DFT results

| Crystal | Symmetry | Case | Theory | Remark | Result |
|---|---|---|---|---|---|
| BaCa | R-3m | Sr substituting for Ca, 1 in 16 | r²SCAN+SOC | - | average DOS within approximately ±0.4 eV of the Fermi level 1.403 states/eV per atom |
| Bi<sub>2</sub>O<sub>2</sub>Te | I4/mmm | Ru<sub>Bi</sub>, 1-in-10 replacement | DFT-r2SCAN | - | average DOS within approximately ±0.4 eV of the Fermi level 0.140 states/eV per atom; spin polarization near E<sub>F</sub> 50.95 %; total magnetization of the cell 1 Bohr magnetons; maximum atom-resolved spin moment 1.009 Bohr magnetons |
| Nb2Mo2C3 | C2/m | Sc substituting for Nb, 1 in 8 | DFT-r2SCAN | - | average DOS within approximately ±0.4 eV of the Fermi level 0.380 states/eV per atom |
| V<sub>4</sub>GeSiN<sub>2</sub> | P-6m2 | Ga<sub>Ge</sub>, 1-in-4 replacement | DFT (LDA) | - | average DOS within approximately ±0.4 eV of the Fermi level 0.767 states/eV per atom |
| SnZr<sub>8</sub>Si<sub>3</sub>Ge<sub>4</sub> | Cm | - | DFT-r2SCAN | - | average DOS within approximately ±0.4 eV of the Fermi level 0.305 states/eV per atom; energy relative to the composition-weighted average of Zr<sub>2</sub>SiGe and Zr<sub>2</sub>SnGe in their Pmc21 forms 8.097 meV per atom |
| Ga<sub>2</sub>In<sub>4</sub>PdLa | P4/mmm | - | BEEF-vdW | - | average DOS within approximately ±0.4 eV of the Fermi level 0.347 states/eV per atom |
| L12 Rh<sub>3</sub>Nb | - | Pt<sub>Rh</sub>, dopant: Pt, 8.33% | LDA (VWN) | - | average DOS within approximately ±0.4 eV of the Fermi level 0.620 states/eV per atom |
| RuMnNbTi | P4mm | Re<sub>Mn</sub>, 1-in-8 replacement | r²SCAN+rVV10 | - | average DOS within approximately ±0.4 eV of the Fermi level 0.319 states/eV per atom |
| AlAu<sub>4</sub>P<sub>10</sub> | R3m | neutral Vac<sub>Au</sub> (4-fold site), 30-site supercell | DFT-PBEsol | - | average DOS within approximately ±0.4 eV of the Fermi level 0.271 states/eV per atom |
| Ag<sub>3</sub>Pd<sub>12</sub>V | P4/mmm | neutral Va<sub>Ag</sub> (site 2 of 2), 32-site supercell | r²SCAN+D3(BJ)-ATM | - | average DOS within approximately ±0.4 eV of the Fermi level 0.958 states/eV per atom |
| PtSn<sub>2</sub>VS<sub>8</sub> | Cm | - | rVV10 | - | average DOS within approximately ±0.4 eV of the Fermi level 0.297 states/eV per atom; spin polarization near E<sub>F</sub> 70.44 %; maximum atom-resolved spin moment 1.028 Bohr magnetons |
| W<sub>7</sub>Ti | P-4m2 | Ag<sub>Ti</sub>, 1-in-4 replacement | HSE12s | - | average DOS within approximately ±0.4 eV of the Fermi level 0.513 states/eV per atom |
| T′-phase CuLa<sub>2</sub>O<sub>4</sub> | - | Br<sub>O</sub> (4-fold site), dopant: Br, 25% | DFT-r2SCAN | - | average DOS within approximately ±0.4 eV of the Fermi level 0.003 states/eV per atom |
| Hf2ZnAl3 | R-3m | - | LDA (VWN) | - | average DOS within approximately ±0.4 eV of the Fermi level 0.457 states/eV per atom |
| Zn<sub>3</sub>La<sub>2</sub>Mg<sub>3</sub> | R3m | - | BEEF-vdW | - | average DOS within approximately ±0.4 eV of the Fermi level 0.478 states/eV per atom |
| Ga<sub>6</sub>NiCa | P4/mmm | Cd<sub>Ga</sub> (5-fold site), 1-in-24 replacement | HLE17 | doubtful: the average over energy may be far from the value at the Fermi level itself, and can even change the other way | average DOS within approximately ±0.4 eV of the Fermi level 0.287 states/eV per atom |